At the r2SCAN+SOC level, Ta<sub>2</sub>Re<sub>2</sub>W<sub>3</sub> [Cm] (remark: doubtful: it includes the strain energy of another functional's geometry) shows a mixing energy relative to Ta<sub>2</sub>W<sub>5</sub> and Ta<sub>2</sub>Re<sub>5</sub> in the C2/m structure of -63.11 meV atom⁻¹.